{"formula": "ZrFe2Si2", "sg": "#139", "case": "(100) surface, t_film = 5.7 Å", "xc": "optB88-vdW", "mean density of states in a window of roughly ±0.2 eV centred on EF [states/eV per atom]": 1.069, "spin polarization ratio near the Fermi energy [%]": -30.27, "largest local spin magnetic moment μ_spin [μ_B]": 1.405}
{"formula": "AlRhIrMg", "sg": "#216", "case": "neutral magnesium-site vacancy (V_Mg), supercell of 32 atoms", "xc": "HSE06", "mean density of states in a window of roughly ±0.4 eV centred on EF [states/eV per atom]": 0.287}
{"formula": "Ca2AsH", "sg": "#129", "xc": "SevenNet-l3i5 (machine-learned potential)", "remark": "without LO-TO splitting", "highest optical phonon frequency at Γ [1/cm]": 1282}
{"formula": "zinc-blende ZnSe", "sg": "#216", "case": "carbon incorporated on the selenium sublattice (C_Se), dopant: C, 6.25%", "xc": "HSE06", "computed highest occupied to lowest unoccupied eigenvalue gap [eV]": 0.000}
{"formula": "AgNa2SbCl6", "sg": "#146", "xc": "HSEsol+SOC", "computed largest gap near EF [eV]": 2.899, "computed highest occupied to lowest unoccupied eigenvalue gap [eV]": 2.899}
{"formula": "NiAs-type titanium(II) selenide", "sg": "#194", "case": "indium incorporated on the titanium sublattice (In_Ti), on 1 of 18 sublattice sites", "xc": "r2SCAN", "mean density of states in a window of roughly ±0.4 eV centred on EF [states/eV per atom]": 0.660}
{"formula": "ZnAg2SiTe4", "sg": "#82", "case": "bismuth incorporated on the silicon sublattice (Bi_Si), on 1 of 5 sublattice sites", "xc": "r2SCAN", "net μ_spin per cell [μ_B]": 1, "largest local spin magnetic moment μ_spin [μ_B]": 0.113}
{"formula": "Zn2PdMg4", "sg": "#166", "case": "lead incorporated on the magnesium sublattice (Pb_Mg) (7-fold site), on 1 of 16 sublattice sites", "xc": "r²SCAN+rVV10", "mean density of states in a window of roughly ±0.4 eV centred on EF [states/eV per atom]": 0.314}
{"formula": "IrNb", "sg": "#51", "case": "iron incorporated on the niobium sublattice (Fe_Nb) (site 2 of 2), on 1 of 12 sublattice sites", "xc": "r2SCAN", "remark": "doubtful", "net μ_spin per cell [μ_B]": 2.088}
{"formula": "CaPtAl2", "case": "(11-20) film, about 9 Å thick (on the ordered crystal's own axes), with In for the outermost Al", "xc": "HISS", "computed band-gap energy [eV]": 0.00}
{"formula": "Ag3Ca2BaO6", "sg": "#12", "xc": "PBEsol", "mean density of states in a window of roughly ±0.4 eV centred on EF [states/eV per atom]": 0.168}
{"formula": "Mo3NbTi2", "sg": "#38", "xc": "r²SCAN+SOC", "mean density of states in a window of roughly ±0.2 eV centred on EF [states/eV per atom]": 0.836}
{"formula": "FeScC2", "sg": "#129", "case": "nickel incorporated on the iron sublattice (Ni_Fe), on 1 of 8 sublattice sites", "xc": "r2SCAN", "mean density of states in a window of roughly ±0.4 eV centred on EF [states/eV per atom]": 0.348, "spin polarization ratio near the Fermi energy [%]": -40.49, "net μ_spin per cell [μ_B]": 6.129, "largest local spin magnetic moment μ_spin [μ_B]": 1.656}
{"formula": "ordered WSi1.5Ge0.5", "sg": "#38", "xc": "r2SCAN", "mean density of states in a window of roughly ±0.2 eV centred on EF [states/eV per atom]": 0.084}
{"formula": "Ag6Pd2Mg", "sg": "#12", "xc": "SOGGA", "mean density of states in a window of roughly ±0.2 eV centred on EF [states/eV per atom]": 0.280}
{"formula": "InCdPSe", "sg": "#160", "case": "(11-20) surface, t_film = 10.5 Å", "xc": "PBEsol", "E_surf [J/m²]": 0.51}
{"formula": "Pb3O4 (lead tetroxide)", "sg": "#55", "case": "platinum incorporated on the lead sublattice (Pt_Pb) (site 2 of 2), on 1 of 12 sublattice sites", "xc": "BEEF-vdW", "substitution energy [eV]": 2.39}
{"formula": "AgCd", "sg": "Pm-3m", "case": "(110) surface, 7.0 Å film", "xc": "PET-MAD-S 1.6 (machine-learned potential)", "E_surf [J/m²]": 0.80}
{"formula": "Gd2B3C2", "sg": "#65", "case": "(010) surface, t_film = 13.6 Å", "xc": "HSE06", "remark": "doubtful: it includes the strain energy of another functional's geometry", "E_surf [J/m²]": 3.22}
{"formula": "MgTa3Fe8", "sg": "P3m1", "case": "neutral Mg-on-Ta antisite (next to 12 Fe, 1 Mg and 3 Ta), 36-atom cell", "xc": "PBEsol", "average outward movement of the atoms coordinating the defect site [Å]": -0.002, "largest displacement of a host atom [Å]": 0.067}
{"formula": "Cu4Ag", "sg": "#139", "xc": "PBEsol", "computed band-gap energy [eV]": 0.00}
{"formula": "Sb6Se4Te5", "sg": "#2", "case": "neutral interstitial hydrogen (H_i), 30-atom supercell, referenced to the pure elements", "xc": "HSE06+D3(BJ)", "remark": "doubtful: it includes the strain energy of another functional's geometry", "energy of formation [eV]": 0.92}
{"formula": "ordered Sr0.8Ca0.2O", "sg": "#87", "case": "(001) surface, t_film = 7.6 Å", "xc": "SCAN+rVV10", "remark": "doubtful: it includes the strain energy of another functional's geometry", "E_surf [J/m²]": 0.75}
{"formula": "CdSrRaSb2", "sg": "#36", "case": "(110) surface, t_film = 9.4 Å", "xc": "LAK", "ionization energy [eV]": 3.14}